crystal, symmetry, system, method, remark, initial-state Hf 4f binding-energy shift from the perfect crystal (mean over 2 atoms 2.4 Å from the defect's centre) [eV], initial-state Hf 4f binding-energy shift from the perfect crystal (one atom 2.6 Å from the defect's centre) [eV], initial-state Hf 4f binding-energy shift from the perfect crystal (one atom 2.8 Å from the defect's centre) [eV], initial-state Hf 4f binding-energy shift from the perfect crystal (one atom 3.1 Å from the defect's centre) [eV]
monoclinic hafnium oxide, P2_1/c, "substitutional As impurity at the O site, charge state -1, at the O site coordinated by 3 Hf at 2.04–2.14 Å", DFT-r2SCAN, "such values missed their lab check, which had only other elements; the frozen core may make Hf's shifts 10 to 20% too large", -0.53, -0.22, -0.20, -0.14